HfSnSSe3 (space group P3m1), Te substituting for S, 1 in 4 / PBE0@PBE / calculated widest gap near the Fermi level 1.742 eV / calculated gap between filled and empty levels 1.742 eV